DFT results

amorphous TiO2 with 4.1 OH per nm², reaction O-H* + HfCl4 → O-HfCl3* + HCl at a full inhibitor layer of trimethoxy(propyl)silane (bound by Si(nPr)(OMe)3 + H* → SiC5H13O2* + CH4O; 2.0 per nm²), less one molecule per cell,, 1.46 nm² cell, gas at 10 Pa | transition-state theory on ωB97M-V//r²SCAN+rVV10 (remark: not checked against measurements; one patch of a glass that a learned potential made; with estimated vibrations) | Arrhenius-form activation energy for release of the gaseous product from the surface at 250 °C 0.54 eV | log10(k_des/s⁻¹) of the gaseous product at 250 °C 10.6
hydrogenated amorphous silicon carbonitride (SiCN:H) with 21% H (modelled as Si46N32C26H28), reaction Si-H + HF → Si-F + H2 of one molecule with one Si-H bond, at one 1.49 Å bond picked as typical, with the attacked Si bonded to H at 1.49, N at 1.87, C at 1.88 and C at 1.98 Å, and the leaving H to 1 Si | transition-state theory on r²SCAN+rVV10 (remark: not checked against measurements; the glass is a bond-switching model; no tunnelling or back reaction) | common logarithm of the preexponential factor A in s⁻¹ (T = 25 °C, zero-point contribution included) 14.1 | common logarithm of the preexponential factor A in s⁻¹ (T = 400 °C, zero-point contribution included) 13.3 | common logarithm of the preexponential factor A in s⁻¹ (T = 900 °C, zero-point contribution included) 13.1
Si, yttrium interstitial defect, μ_tot(q = +1) = 2 μB, μ_tot(q = 0) = 3 μB | HSE06 (remark: the spin is unsure; such energies were too low in their lab check) | vertical PL energy, conduction band electron captured by the defect at q = +1 0.16 eV | vertical excitation energy from the defect level to the CBM, initial charge state 0 0.27 eV | photon energy of vertical emission on hole capture at charge 0, if radiative 0.87 eV | vertical absorption energy for exciting a valence band electron to the defect at charge +1 0.98 eV
an isolated pair of neutral O and Ni atoms, lowest electronic state found, head-on collision, by centre-of-mass energy | scalar-relativistic CCSD(T) (remark: not checked against measurements) | minimum approach distance at an energy of 1000 eV 0.3828 Å | minimum approach distance at an energy of 3000 eV 0.2391 Å
bare TiN(100) surface, reaction Ru(chd)(CO)3 → C9H7O3Ru* + H* (by C-H scission, on the surface's metal atoms; Ru(chd)(CO)3 = tricarbonyl(1,3-cyclohexadiene)ruthenium) at a full inhibitor layer of pyridine (bound by pyridine → C5H4N* + ½ H2; 4.5 per nm²), supercell area 1.78 nm², p_gas = 10 Pa | transition-state theory on r²SCAN+rVV10 (remark: not checked against measurements; from a constrained structure, not a true saddle; its electronic state is in doubt; the final products' energy is unknown; with estimated vibrations) | log10(net TOF / s⁻¹) at 150 °C, without competing reactions -37.5 | log10(net TOF / s⁻¹) at 250 °C, without competing reactions -30.7 | log10(net TOF / s⁻¹) at 350 °C, without competing reactions -26.1
C_Si defect 2.6 Å beneath the Si-terminated MnP-type RhSi(011) surface, c > a > b cell setting | rev-vdW-DF2 | C height above the topmost atoms of the clean surface -2.57 Å | C displacement from the ideal lattice site 0.57 Å | nearest C–Rh separation 1.97 Å | Bader charge on C -0.45 e | largest atomic displacement in the host lattice 0.92 Å
hcp-Ru STGB (11-21)[1-100] with Mn solute, replacing Ru at the grain-boundary plane, solute density 1/0.84 nm⁻² | r2SCAN (remark: this method missed its lab check) | segregation energy ΔE_seg from a bulk Ru substitutional site (negative if bound) -0.31 eV
zinc indium gallium oxide (ZnInGaO4) [#160], iron on the gallium site, ordered structural model, uncharged defects at 1 × 10²⁶ m⁻³, 5 unpaired electrons per defect, orientation-averaged | PBEsol (partly with r²SCAN force constants) + T-matrix and Boltzmann transport (remark: the same calculation in r2SCAN missed its lab check; leaves out scattering by the defect's spin or reorientation; the real, disordered material conducts heat much less well) | κ_L (300 K, boundary MFP 20 nm) 5.43 W/(m·K) | κ_L (300 K, boundary MFP 100 nm) 9.75 W/(m·K) | κ_L (300 K, boundary MFP 1000 nm) 16.5 W/(m·K)